Simulation summary

r2SCAN+rVV10 run on freestanding (101)-oriented Hf0.5Zr0.5O2 thin film 8 cation layers thick, cut from the ferroelectric orthorhombic Pca2_1 phase, slab with 1 additional O per side in a 37 Å² cell forming surface peroxide, c as the polar axis, Hf planes alternating with Zr planes (remark: not checked against measurements; includes the effect of the field from its faces' net charge; the bare film is only metastable; it may have no barrier to the lower form; only metastable) finished: energy change from the bare film (per O added as a peroxide, taking up O2, negative if favorable) = -0.408 eV
HSE06 on r2SCAN+rVV10 geometries run on freestanding (011)-oriented ZrO2 thin film 6 cation layers thick, cut from the ferroelectric orthorhombic Pca2_1 phase, c as polar axis, F⁻ bound to the positive polar surface and F on O sites of the negative one, areal density 1 per 38 Å² each (remark: not checked against measurements; the bare film is only metastable) finished: energy change from the bare film (per pair of charges put on the faces, taking up HF and giving off H2O, negative if favorable) = -3.906 eV, change in ionisation energy from the bare film (from the bulk band edge, mean of both faces) = 1.10 eV
r2SCAN+rVV10 run on freestanding (001)-oriented HfO2 thin film 6 cation layers thick, cut from the ferroelectric orthorhombic Pca2_1 phase, polar axis along c, under -3% biaxial strain, 1 OH⁻ adsorbed on the positive surface and 1 H⁺ on the negative surface per 25 Å² cell (remark: not checked against measurements; rough, as the bare film leaves this phase) finished: energy change from the bare film (per pair of charges put on the faces, taking up H2O, negative if favorable) = -0.548 eV